DFT results

HSE12s predicts that the (001) facet of tetragonal YHfSb [P4/nmm] (8.1 Å thick film) has a calculated band gap of 0.00 eV.

r2SCANh gives vanadium substituting for Ta in thoreaulite (Ta2SnO6) (25% V doping) a calculated widest gap near the Fermi level of 1.796 eV and a calculated gap between filled and empty levels of 1.796 eV.

BEEF-vdW predicts that Li substituting for W in 2H-WSe2 [P63/mmc] (1 in 18) (remark: doubtful: it includes the strain energy of another functional's geometry) has a substitution energy of 2.65 eV.

BEEF-vdW gives Cr substituting for Sn in IrSn2 [Fm-3m] (1 in 16) a density of states within about 0.4 eV of the Fermi level of 0.463 states/eV per atom, a spin polarisation near the Fermi level of 5.31 %, a net spin moment of the cell of 2.566 μB and a largest spin moment on one atom of 3.093 μB.